Simulation summary

MACE-MPA-0 (machine-learned potential) gives TaNi2Ag (space group P4/mmm) an elastic stiffness c44 of 66.08 GPa and a ν (Hill average) of 0.336.

DFT-PBEsol predicts that In3Ga3Sb4As2 (space group P3m1) has a cell volume per atom of 29.5 Å3/atom.

DFT-PBEsol predicts that Ga3AlPAs3 (space group R3m, rhombohedral) (external pressure of 4 GPa) has a softest optical mode frequency at q = 0 (negative if unstable) of 47.68 1/cm.

mBJ gives BeZn3Te4 (space group P-4m2, tetragonal) a computed E_g^dir of 2.729 eV.

MACE-MPA-0 (machine-learned potential) predicts that K2Li2PtO4 (space group C2/m, monoclinic) (remark: without LO-TO splitting) has a highest-frequency Γ mode without LO–TO splitting of 645 1/cm.

WC predicts that Zr6In2N (space group Fm-3m, cubic) has an E_form of -0.64 eV atom⁻¹.

rigid-ion Morse (force field) gives Zr2TiGeO8 (space group Pmmm, orthorhombic) a cell volume per atom of 11.5 Å3/atom.

hybrid DFT (HSE06) gives In4Al2PBi5 (space group P3m1, trigonal) an E_form of -0.02 eV atom⁻¹.

r2SCAN+rVV10 gives Mn5SbTe2 (space group I4/mmm, tetragonal) (remark: doubtful: it relaxed to a cell whose proportions differ from the given one's by over 8%) a cell volume per atom of 21.8 Å3/atom.

r2SCAN+rVV10 predicts that Zr3RuAl3Sn2 (space group P-62m, hexagonal) has an electronic density of states near the Fermi level (within about 0.2 eV) of 0.551 states/eV per atom.

DFT-PBEsol gives LiZrPdGa (space group F-43m) a cell volume per atom of 15.3 Å3/atom.

DFT-PBEsol predicts that Ba4SbAs (space group P4/mmm, tetragonal) has an electronic density of states near the Fermi level (within about 0.2 eV) of 0.788 states/eV per atom, a G_VRH of 9.72 GPa, a VRH-averaged elastic modulus E of 26.08 GPa, an elastic stiffness c11 of 41.23 GPa, an elastic stiffness c12 of 25.66 GPa and an elastic stiffness c13 of 15.85 GPa.